Simulation summary

crystal, symmetry, case, theory, remark, result
amorphous oxide with a metal composition of In:Ga:Zn = 1:1:2, -, "Zn atom (with a share of the trapped electrons; neighbours O at 1.97, 2.01 and 2.49 Å; nearest metal Ga at 2.58 Å; 1.67 Å from the defect) at an O vacancy with one H 2.2 Å away (charge -1; as H on metal; the missing O was bonded to 2 Ga and 1 Zn; the metals nearest to the vacant site are Ga at 1.6 Å, Zn at 1.7 Å, Ga at 2.7 Å, Zn at 3.1 Å and Zn at 3.2 Å)", HSE06 ΔSCF on r2SCAN geometries, "not checked against measurements; a learned potential made the glass; metals trap two of the electrons, and in HSE06 such forms are almost never as stable as charge +1; includes a lasting rearrangement of the glass; without the cell's charged background, about 0.2 eV higher per unit of positive charge", "Zn 2p chemical shift in binding energy, referenced to the average of all Zn sites in the defect-free film 0.09 eV"
"InGaZnO4 (amorphous, quench rate = 270 K/ps)", -, "Zn atom (neighbours O at 1.91, 1.99 and 2.03 Å; H at 1.70 Å; nearest metal Zn at 2.87 Å; 1.7 Å from the defect) at an O vacancy holding one H (charge -1; as H on metal; the missing O was bonded to 1 In, 1 Ga and 2 Zn; nearest metals Ga at 1.7 Å, Zn at 1.9 Å, In at 2.1 Å, Zn at 2.2 Å and Zn at 3.4 Å)", HSE06 ΔSCF on r2SCAN geometries, "not checked against measurements; a learned potential made the glass; metals trap two of the electrons, and in HSE06 such forms are almost never as stable as charge +1; without the cell's charged background, about 0.2 eV higher per unit of positive charge", "Zn 2p chemical shift in binding energy, referenced to the average of all Zn sites in the defect-free film 0.22 eV"
amorphous oxide with a metal composition of In:Ga:Zn = 1:3:6, -, "Zn atom (neighbours O at 1.90, 1.92, 1.99 and 2.08 Å; nearest metal Zn at 2.83 Å), sample 5, generated by quenching, no defect introduced", LAK ΔSCF on r2SCAN geometries, not checked against measurements; a learned potential made the glass, "Zn 2p chemical shift in binding energy, referenced to the average of all Zn sites in the defect-free film -0.03 eV"
amorphous In-Ga-Zn oxide (In:Ga:Zn = 3:2:1), -, "Zn atom (neighbours O at 1.95, 1.96 and 1.97 Å; H at 1.85 Å; nearest metal Zn at 3.09 Å; 1.85 Å from the defect) at an O vacancy holding one H (charge +1; as H on metal; the missing O was bonded to 1 In, 1 Ga and 2 Zn; nearest metals In at 2.0 Å, Zn at 2.1 Å, Zn at 2.3 Å, Ga at 2.5 Å and In at 3.6 Å)", LAK ΔSCF on r2SCAN geometries, "not checked against measurements; a learned potential made the glass; includes a lasting rearrangement of the glass; without the cell's charged background, about 0.2 eV higher per unit of positive charge", "Zn 2p chemical shift in binding energy, referenced to the average of all Zn sites in the defect-free film 0.36 eV"
wurtzite GaN, P63mc, "Si on Ga's site next to Zn on Ga's site, charge 0, atom: Zn with 4 N at 2.00 to 2.10 Å, part of the defect", HSE06 ΔSCF on r2SCAN geometries, "such values missed their lab check, which had only other elements", Zn 2p XPS chemical shift vs. Zn on the Ga site (q = -1) 0.57 eV
amorphous oxide with a metal composition of In:Ga:Zn = 2:1:3, -, "Zn atom (with a share of the trapped electrons; neighbours O at 1.95, 2.04 and 2.11 Å; nearest metal In at 2.71 Å; 4.38 Å from the defect) at an O vacancy holding one H (charge -1; as H on metal; the missing O was bonded to 2 In and 1 Ga; nearest metals Ga at 2.0 Å, In at 2.4 Å, In at 2.4 Å, Zn at 3.1 Å and Ga at 3.1 Å)", LAK ΔSCF on r2SCAN geometries, "not checked against measurements; a learned potential made the glass; it may ionize in a larger cell; metals trap two of the electrons, and in HSE06 such forms are almost never as stable as charge +1; includes a lasting rearrangement of the glass; without the cell's charged background, about 0.2 eV higher per unit of positive charge", "Zn 2p chemical shift in binding energy, referenced to the average of all Zn sites in the defect-free film -0.11 eV"
cubic indium sesquioxide, -, "Zn-Ge pair (ZnIn–GeIn), charge 0, on the In site with 6 O at 2.18 Å and the In site with 6 O at 2.13 to 2.23 Å, atom: Zn with 6 O at 2.03 to 2.55 Å, part of the defect", r2SCAN ΔSCF, "such values missed their lab check, which had only other elements", Zn 2p XPS chemical shift vs. Zn on the In site (q = -1) 0.54 eV; initial-state contribution to the Zn 2p core-level shift relative to substitutional Zn on the In site in charge state -1 0.60 eV; core-hole screening contribution to the Zn 2p binding-energy shift with respect to substitutional Zn_In with charge -1 -0.06 eV
"gallium zinc oxide (amorphous, 1 Ga per 2 Zn)", -, "Zn atom (with a share of the trapped electrons; neighbours O at 1.93, 1.95 and 2.47 Å; nearest metal Zn at 2.51 Å; 1.41 Å from the defect) at an O vacancy (charge 0; the missing O was bonded to 1 Ga and 3 Zn; nearest metals Zn at 1.4 Å, Zn at 1.8 Å, Zn at 1.8 Å, Ga at 3.2 Å and Zn at 3.2 Å)", r2SCAN ΔSCF, not checked against measurements; a learned potential made the glass; includes a lasting rearrangement of the glass, "Zn 2p chemical shift in binding energy, referenced to the average of all Zn sites in the defect-free film -0.09 eV"